Computed values

Calculations on Ba on Hf's site next to S on O's site in monoclinic HfO2 (P21/c) (charge +2, on the O site with 3 Hf at 2.04 to 2.14 Å) with r2SCAN (remark: such values missed their lab check) yield an O 1s XPS binding energy shift from the pristine host (initial-state approximation, one atom 3.4 Å away from the defect center) of -0.03 eV, an O 1s XPS binding energy shift from the pristine host (initial-state approximation, one atom 3.8 Å away from the defect center) of 0.70 eV, an initial-state O 1s core-level binding-energy shift relative to the perfect crystal (single atom 4.1 Å from the defect center, lower value of the 2 inequivalent sites at that distance) of 0.47 eV, an initial-state O 1s core-level binding energy shift relative to the pristine crystal for an atom 4.1 Å from the defect center (higher value of 2 inequivalent site types at that distance) of 0.60 eV, an O 1s XPS binding energy shift from the pristine host (initial-state approximation, one atom 4.6 Å away from the defect center) of 0.81 eV and an O 1s XPS binding energy shift from the pristine host (initial-state approximation, one atom 5.6 Å away from the defect center) of 0.97 eV.

Calculations on a vacancy of Al next to interstitial H in rhombohedral LaAlO3 (R-3c) (charge -2) with r2SCAN (remark: such values missed their lab check) yield an O 1s XPS binding energy shift from the pristine host (initial-state approximation, one atom 1.4 Å away from the defect center) of 0.88 eV, an initial-state O 1s BE shift vs. the perfect crystal (avg. of 2 atoms, 2.0 Å from defect center) of -0.86 eV, an initial-state O 1s BE shift vs. the perfect crystal (avg. of 2 atoms, 2.1 Å from defect center) of -0.93 eV and an O 1s XPS binding energy shift from the pristine host (initial-state approximation, one atom 2.5 Å away from the defect center) of -0.87 eV.